Computed values

compound, symmetry, case, functional, remark, result, experiment
CaHgO2, "R-3m, #166", -, r2SCANh, -, theoretical energy gap 3.71 eV, -
KCd2Br5, P21/m, -, "r2SCAN, of the electrons alone, at long wavelengths", -, double refraction 0.076; optical refractive index 1.806, -
Sr2RuTaO6, "P2_1/c, #14", "gap: own, wavelength: 365, period: 100, width: 30, height: 150", "r2SCAN, with independent particles", -, refractive index n of the film at 365 nm 2.62; extinction coefficient k of the film at 365 nm 0.89, -
IrGa2, "Fm-3m, #225", -, r2SCAN+rVV10, -, ΔE_f -0.41 eV/atom, -
LiMg2InTe4, "I-42m, #121", -, "AMSET without the carriers' screening of phonons (r2SCAN's bands fitted to HSE06's, with spin-orbit coupling)", -, "hole mobility at 600 K (AMSET) 13 cm²/Vs; maximum p-type power factor at 600 K from AMSET 9.6 μW/(cm K²); p-type Seebeck coefficient S (10¹⁹ cm⁻³, 600 K, AMSET) 417 μV K⁻¹; maximum p-type thermoelectric figure of merit at 600 K (assumed κ_L) 0.42; hole drift mobility along the second-best axis at T = 600 K from AMSET 12 cm²/Vs; Fröhlich scattering rate for holes in the pristine material at 600 K 162.8 per ps", -
dicalcium nitride, "R-3m, #166", -, "r2SCAN, with independent particles", -, extinction coefficient k of the film at 365 nm 1.34; refractive index n of the film at 365 nm 2.22, -
SiTeS, "P2_1/c, #14", -, r2SCAN, -, net spin moment 0.00 μB/atom, -
MnP-type MoAs, Pnma, -, PBEsol, -, crystal density 8.95 g cm⁻³; energy relative to competing phases 35 meV/atom; total DOS at the Fermi energy 0.55 per eV per atom, -
ordered Mg0.75Zn0.25Se, "Pmn2_1, #31", (100)-oriented surface, r2SCAN, -, surface energy σ 0.47 J/m², -
SiSe, Cmc21, -, r2SCAN+rVV10, -, crystal density 3.64 g cm⁻³; energy relative to competing phases 47 meV/atom; cohesive energy 4.09 eV/atom, -
Ti2Si, "I4/mcm, #140", (110)-oriented surface, r2SCAN, -, surface energy σ 2.67 J/m², -
ZnCoFe4O8, "F-43m, #216", -, HSE06, without scattering by spins, "phonon thermal conductivity along a at 300 K from the BTE with HSE06 force constants 18.89 W/m·K; κ_L along b at 300 K (BTE, HSE06) 18.89 W/m·K; phonon thermal conductivity along c at 300 K from Boltzmann transport calculations with the HSE06 hybrid functional 18.89 W/m·K; average lattice thermal conductivity without isotope scattering at 300 K from the Boltzmann transport equation using HSE06 19.03 W/m·K; κ_ph at 300 K along the most thermally conductive direction, from the BTE at the HSE06 level 18.89 W/m·K", -
LiMgIn, "Cmcm, #63", (021)-oriented surface, r2SCAN, -, vacuum work function 3.10 eV, -
willemite-type zinc germanate, -, -, HSE06, -, theoretical minimum vertical gap between the valence and conduction bands 4.10 eV, band gap = 4.68 eV
Sr3Sc4O9, R3, -, HSE06, -, theoretical energy gap 5.09 eV, -
Hf2ZrGeO8, I-42m, (001) surface, r2SCAN, -, surface energy σ 1.36 J/m², -